RPBE//rev-vdW-DF2 predicts that the surface reaction Ti(HF)(NH)F_ads → Ti(NH)F_ads + HF_ads at the N/Ti-terminated (100) surface of TiN (remark: freeing the products takes more than this barrier; a reactant or product has no intact minimum) has a reaction barrier measured from the adsorbed reactant of 0.09 eV.

RPBE//rev-vdW-DF2 predicts that the reaction NH3* → NH2* + H* on Ir(111) precovered with 1.2 (MeCp) per nm² (1.61 nm² cell) has a reaction barrier measured from the adsorbed reactant of 1.29 eV and a reverse E_a relative to isolated adsorbed products of 0.81 eV.